| Formula | Symmetry | Theory | Calculated band gap [eV] | experimental value |
|---|---|---|---|---|
| hexagonal LiBaSb (lithium barium antimonide) | P-62m | HSEsol | 1.14 | - |
| colquiriite-type LiSrAlF₆ | - | HSE06 hybrid DFT | 9.68 | optical gap 10.4 eV (optical absorption edge) |
| chalcopyrite CuGaSe₂ | - | HSE06 hybrid DFT | 1.35 | band gap 1.73 eV (chalcopyrite, low temperature) |
| trigonal Li₂MgFeH₆ (lithium magnesium iron hydride) | P-3m1 | HSE06 hybrid DFT | 3.47 | - |
| K5Na7O6 | C2 | r2SCAN meta-GGA | 2.36 | - |
| cubic RbLuMgF₆ (rubidium lutetium magnesium fluoride) | F-43m | HSE06 hybrid DFT | 9.39 | - |
| tetragonal Li₅MnN₄ (lithium manganese nitride) | P-4m2 | HSE06 hybrid DFT | 1.88 | - |
| trigonal LaAgCdSb₂ (lanthanum silver cadmium antimonide) | P3m1 | HSE06 hybrid DFT | 0.50 | - |
| rock-salt LaSb | Fm-3m | HSE06 hybrid DFT | 0.00 | band gap 0 eV (NaCl type, a metal, no gap) |
| cubic Fe₇O₁₂ (iron oxide) | Im-3 | r2SCAN meta-GGA | 0.55 | - |
| cubic ZrIr₃B (zirconium iridium boride) | Pm-3m | GGA-PBE | 0.00 | - |
| monoclinic K₂W₃Mo₃Te₆ (potassium tungsten molybdenum telluride) | P2₁/m | r2SCAN+rVV10 | 0.00 | - |